Computed values

HSE06 gives Cu4ZnNb in F-43m, no. 216 a calculated bandgap energy of 0.00 eV.